We ran Boltzmann equation in the hybrid HSE06 on NiBr2O6 [P3] (temperature: 300) (remark: without scattering by spins) and found that its directionally averaged HSE06 κL at 300 K is 1.07 W/mK, its smallest eigenvalue of κ_lat (HSE06, phonon BTE, T = 300 K) is 0.63 W/mK and its max/min LTC anisotropy at 300 K (DFT-HSE06 + BTE) is 2.06.